Simulation summary

titanium aluminum oxide TiAlO3 (space group R-3), lead substitutional on titanium, 1/8 substitution
functional: PBE
lattice constant a: 5.014 angstrom
length of lattice vector c: 13.90 angstrom
average distance from the dopant site to its 6 nearest neighbors: 2.428 angstrom
change in average atomic volume: 3.481 %

ordered Si1.5Ge0.5C (space group P3m1), (11-20) face, film 6.5 angstroms in thickness
functional: PBEsol
electronic density of states near the Fermi level (within about 0.2 eV): 0.173 states/eV per atom

beta-MoSi2 (space group P6222), (0001) surface, 4.4 Å film
functional: SCAN
remark: doubtful: it includes the strain energy of another functional's geometry
specific surface energy: 2.27 J/m2

In5P2As2Sb (space group I-4m2), (100) face, film 8.6 angstroms in thickness
functional: MACE-MPA-0+D3(BJ) (machine-learned potential)
specific surface energy: 0.65 J/m2

LaTe3 (space group Cmcm), sheet, 2 layers
functional: PBE+D3(BJ)
remark: doubtful
electronic density of states near the Fermi level (within about 0.2 eV): 0.258 states/eV per atom

cooperite (PtS), arsenic substitutional on sulfur, -0.75% (001) epitaxial strain, dopant fraction 1/16
functional: PBE
remark: doubtful: it includes the strain energy of another functional's geometry
substitutional energy: 1.01 eV

SiO2 (space group I-4), (110) face, film 12.5 angstroms in thickness
functional: optB88-vdW
IP: 8.29 eV
lab value: SiO2 (amorphous): ionisation energy = 9.4 eV

CoPt2Ni intermetallic (space group Pmmm)
functional: PBEsol
bulk elastic modulus: 254 GPa